1. h-BN (P63/mmc), Be on B's site next to interstitial H, at the measured lattice, charge 0, Cs symmetry: DFT-HSE06 hydrogen–nitrogen bond distance in the defect center 1.028 angstrom, H...N separation between the hydrogen of the defect and the closest acceptor it points towards 2.39 angstrom